WMoSiGe3 (Amm2); r2SCAN meta-GGA; V/N 14.6 Å3/atom
Os2Sb2TeS (P-1); PET-MAD-S 1.6 (machine-learned potential); V/N 20.8 Å3/atom